DFT results

r2SCAN run on ZrCoIrAl (space group F-43m) (remark: metallic, and in good metals electrons carry most of the heat) finished: B/G = 2.19, speed of sound (longitudinal) = 5.46 km s⁻¹, shear-wave speed cs = 2.91 km s⁻¹, average sound velocity = 3.25 km s⁻¹, Debye temperature θD = 391 K, amorphous limit of the lattice thermal conductivity = 1.0 W/mK
r2SCAN run on Au1 Ca2 N1 (space group R-3m, No. 166) finished: B/G = 1.82, speed of sound (longitudinal) = 4.21 km s⁻¹, shear-wave speed cs = 2.37 km s⁻¹, average sound velocity = 2.64 km s⁻¹, Debye temperature θD = 288 K, amorphous limit of the lattice thermal conductivity = 0.67 W/mK
r2SCAN run on Co10 Fe1 Mn4 Si5 (space group R-3m, No. 166) (remark: metallic, and in good metals electrons carry most of the heat) finished: B/G = 1.85, speed of sound (longitudinal) = 7.29 km s⁻¹, shear-wave speed cs = 4.09 km s⁻¹, average sound velocity = 4.55 km s⁻¹, Debye temperature θD = 611 K, amorphous limit of the lattice thermal conductivity = 1.8 W/mK
r2SCAN+U run on Mn2 O12 Ru1 Sr6 (space group C2/m, No. 12) (remark: metallic, and in good metals electrons carry most of the heat) finished: B/G = 1.99, speed of sound (longitudinal) = 6.31 km s⁻¹, shear-wave speed cs = 3.46 km s⁻¹, average sound velocity = 3.86 km s⁻¹, Debye temperature θD = 484 K, amorphous limit of the lattice thermal conductivity = 1.3 W/mK
r2SCAN+rVV10 run on C8H6N6NiZn (space group C2/c, No. 15) finished: B/G = 2.96, speed of sound (longitudinal) = 4.05 km s⁻¹, shear-wave speed cs = 1.95 km s⁻¹, average sound velocity = 2.20 km s⁻¹, Debye temperature θD = 279 K, amorphous limit of the lattice thermal conductivity = 0.80 W/mK
r2SCAN+rVV10 run on La3 P2 Se1 (space group Immm, No. 71) (remark: metallic, and in good metals electrons carry most of the heat) finished: B/G = 1.69, speed of sound (longitudinal) = 5.02 km s⁻¹, shear-wave speed cs = 2.88 km s⁻¹, average sound velocity = 3.20 km s⁻¹, Debye temperature θD = 315 K, amorphous limit of the lattice thermal conductivity = 0.65 W/mK
r2SCAN run on Ag1 Cu1 La2 Mg4 (space group Amm2, No. 38) (remark: metallic, and in good metals electrons carry most of the heat) finished: B/G = 1.90, speed of sound (longitudinal) = 4.20 km s⁻¹, shear-wave speed cs = 2.34 km s⁻¹, average sound velocity = 2.60 km s⁻¹, Debye temperature θD = 267 K, amorphous limit of the lattice thermal conductivity = 0.59 W/mK
r2SCAN run on Fe4 Nb4 Si7 (space group I4/mmm, No. 139) (remark: metallic, and in good metals electrons carry most of the heat) finished: B/G = 1.51, speed of sound (longitudinal) = 7.41 km s⁻¹, shear-wave speed cs = 4.40 km s⁻¹, average sound velocity = 4.87 km s⁻¹, Debye temperature θD = 613 K, amorphous limit of the lattice thermal conductivity = 1.6 W/mK
r2SCAN run on Co1 P1 Rh1 (space group F-43m, No. 216) (remark: metallic, and in good metals electrons carry most of the heat) finished: B/G = 2.54, speed of sound (longitudinal) = 6.59 km s⁻¹, shear-wave speed cs = 3.35 km s⁻¹, average sound velocity = 3.75 km s⁻¹, Debye temperature θD = 480 K, amorphous limit of the lattice thermal conductivity = 1.4 W/mK
r2SCAN run on O3-type NaTiS2 finished: B/G = 1.48, speed of sound (longitudinal) = 6.31 km s⁻¹, shear-wave speed cs = 3.76 km s⁻¹, average sound velocity = 4.17 km s⁻¹, Debye temperature θD = 470 K, amorphous limit of the lattice thermal conductivity = 1.1 W/mK
r2SCAN run on Ca2 O7 Sr1 Ti2 (space group I4/mmm, No. 139) finished: B/G = 1.66, speed of sound (longitudinal) = 8.37 km s⁻¹, shear-wave speed cs = 4.84 km s⁻¹, average sound velocity = 5.37 km s⁻¹, Debye temperature θD = 694 K, amorphous limit of the lattice thermal conductivity = 1.9 W/mK
r2SCAN run on Sc3Mn2RhGe3 (space group Amm2) (remark: metallic, and in good metals electrons carry most of the heat) finished: B/G = 1.56, speed of sound (longitudinal) = 5.70 km s⁻¹, shear-wave speed cs = 3.35 km s⁻¹, average sound velocity = 3.72 km s⁻¹, Debye temperature θD = 430 K, amorphous limit of the lattice thermal conductivity = 1.0 W/mK